With r2SCAN, we obtain for Sc2TiSi in P4/nmm a mean atomic volume of 20 Å3/atom.
Calculations on BiGa3O6 in Pbca with r2SCAN+rVV10 yield a mean atomic volume of 12 Å3/atom.